Calculations on Y2Pt3Al5 [Ibam] with DFT (r2SCAN) yield a ρ<sub>calc</sub> of 8.12 g/cc, an energy relative to competing phases of 40 meV atom⁻¹, a cohesive energy per atom of 5.40 eV/atom and a DOS(E<sub>F</sub>) of 0.37 per eV per atom.
With DFT (r2SCAN), we obtain for Cu3Au-type MnZn<sub>3</sub> a ρ<sub>calc</sub> of 7.53 g/cc, an energy relative to competing phases of -17 meV atom⁻¹, a cohesive energy per atom of 2.00 eV/atom and a DOS(E<sub>F</sub>) of 0.37 per eV per atom.